Compound, System, Theory, Result, expt.
wurtzite BeTe, biaxially strained by +0.75% in the (0001) plane, GFN1-xTB (tight binding), average volume per atom 21.7 Å3/atom, -
3C-SiC, biaxially strained by +1.5% in the (110) plane, HSE06@PBE, calculated lowest direct bandgap 5.512 eV, "unstrained SiC (3C, F-43m): smallest direct gap = 6.0 eV (298 K)"